Computed values

We ran HSE06 hybrid DFT on a substitutional Ba impurity at the K site in TaKO3 (C2/c) (1/8 substitution) and found that its theoretical max. energy gap near EF is 3.584 eV, its theoretical occupied-unoccupied gap is 1.535 eV, its total spin magnetic moment of the cell is 1 Bohr magnetons and its highest spin moment of any atom is 0.216 Bohr magnetons. Experiment gives TaKO3 (Pm-3m) a band gap of 3.5 eV (n-type).